First-principles data

methylated amorphous SiO2 with 2.8 Si-CH3/nm² and 1.4 OH/nm² (model of SiOCH), hexafluoroacetylacetone (enol) adsorbed, supercell area of 1.45 nm² by transition-state theory on rev-vdW-DF2//r2SCAN+rVV10 (remark: not checked against measurements; one patch of a glass that a learned potential made; the slab may have a lower form) → Arrhenius activation energy of molecular desorption at 250 °C 0.62 eV, log10 of the molecular desorption rate constant in s⁻¹ at 150 °C 10.8, log10 of the molecular desorption rate constant in s⁻¹ at 250 °C 12.2
bare W(110), (cyclopentadienyl)tris(dimethylamido)hafnium adsorbed on a full inhibitor layer of trimethoxy(propyl)silane (bound by Si(nPr)(OMe)3 → SiC5H13O2* + CH2O* + ½ H2; 2.0 per nm²), less one molecule per cell,, 1.48 nm² cell by transition-state theory on rev-vdW-DF2//r2SCAN+rVV10 (remark: not checked against measurements; the reference layer relaxed to a lower form; with estimated vibrations) → Arrhenius activation energy of molecular desorption at 250 °C 1.64 eV, log10 of the molecular desorption rate constant in s⁻¹ at 150 °C 4.5, log10 of the molecular desorption rate constant in s⁻¹ at 250 °C 8.3, log10 of the molecular desorption rate constant in s⁻¹ at 350 °C 10.8
amorphous Al2O3 with 7.2 OH per nm², PH3 adsorbed, 1.11 nm² cell by transition-state theory on ωB97M-V//r2SCAN+rVV10 (remark: not checked against measurements; includes a surface proton's move; one patch of a glass that a learned potential made; the slab has a lower form) → Arrhenius activation energy of molecular desorption at 250 °C 0.36 eV, log10 of the molecular desorption rate constant in s⁻¹ at 150 °C 10.4, log10 of the molecular desorption rate constant in s⁻¹ at 250 °C 11.3, log10 of the molecular desorption rate constant in s⁻¹ at 350 °C 11.8, log10 of the molecular desorption rate constant in s⁻¹ at 450 °C 12.2
a-HfO2 with a surface OH coverage of 6.7 per nm², bis(cyclopentadienyl)dimethylhafnium adsorbed on a full inhibitor layer of bis(dimethylamino)dimethylsilane (bound by SiMe2(NMe2)2 + H* → SiC4H12N* + C2H7N; 1.7 per nm²), less one molecule per cell,, supercell area of 1.19 nm² by transition-state theory on rev-vdW-DF2//r2SCAN+rVV10 (remark: not checked against measurements; one patch of a glass that a learned potential made; with estimated vibrations) → Arrhenius activation energy of molecular desorption at 250 °C 0.89 eV, log10 of the molecular desorption rate constant in s⁻¹ at 150 °C 7.2, log10 of the molecular desorption rate constant in s⁻¹ at 250 °C 9.2, log10 of the molecular desorption rate constant in s⁻¹ at 350 °C 10.6
bare (110) face of molybdenum, MoOCl4 adsorbed on a full inhibitor layer of acetylacetone (enol) (bound by Hacac → C5H7O2* + ½ H2; 3.3 per nm²), less one molecule per cell,, supercell area of 1.54 nm² by transition-state theory on rev-vdW-DF2//r2SCAN+rVV10 (remark: not checked against measurements; with estimated vibrations) → Arrhenius activation energy of molecular desorption at 400 °C 3.22 eV, log10 of the molecular desorption rate constant in s⁻¹ at 250 °C -13.5, log10 of the molecular desorption rate constant in s⁻¹ at 400 °C -6.6, log10 of the molecular desorption rate constant in s⁻¹ at 550 °C -2.2
bare (0001) face of ruthenium, isopropoxodimethylaluminium adsorbed on a full inhibitor layer of bis(dimethylamino)dimethylsilane (bound by SiMe2(NMe2)2 → SiC6H17N2* + ½ H2; 1.9 per nm²), supercell area of 1.57 nm² by transition-state theory on optB88-vdW//r2SCAN+rVV10 (remark: not checked against measurements; with estimated vibrations) → Arrhenius activation energy of molecular desorption at 250 °C 1.27 eV, log10 of the molecular desorption rate constant in s⁻¹ at 150 °C 4.5, log10 of the molecular desorption rate constant in s⁻¹ at 250 °C 7.4, log10 of the molecular desorption rate constant in s⁻¹ at 350 °C 9.4
clean (001) surface of C54-type TiSi2, HfCl4 adsorbed on a full inhibitor layer of butylphosphonic acid (bound by BuPO3H2 → PC4H10O3* + H*; 3.8 per nm²), less one molecule per cell,, supercell area of 1.57 nm² by transition-state theory on rev-vdW-DF2//r2SCAN+rVV10 (remark: not checked against measurements; the slab has a lower form; with estimated vibrations) → Arrhenius activation energy of molecular desorption at 250 °C 1.53 eV, log10 of the molecular desorption rate constant in s⁻¹ at 150 °C -0.6, log10 of the molecular desorption rate constant in s⁻¹ at 250 °C 2.9, log10 of the molecular desorption rate constant in s⁻¹ at 350 °C 5.3
TiN (100), bare, (2,4-dimethylpentadienyl)(ethylcyclopentadienyl)ruthenium adsorbed on a full inhibitor layer of trimethoxy(propyl)silane (bound by Si(nPr)(OMe)3 → SiC5H13O2* + CH3O*; 1.7 per nm²), less one molecule per cell,, supercell area of 1.78 nm² by transition-state theory on r2SCAN+rVV10 (remark: not checked against measurements; its electronic state is in doubt; with estimated vibrations) → Arrhenius activation energy of molecular desorption at 250 °C 0.96 eV, base-10 logarithm of the Arrhenius A factor for non-dissociative desorption in s⁻¹ at 250 °C 18.9, log10 of the molecular desorption rate constant in s⁻¹ at 150 °C 7.4, log10 of the molecular desorption rate constant in s⁻¹ at 250 °C 9.7, log10 of the molecular desorption rate constant in s⁻¹ at 350 °C 11.1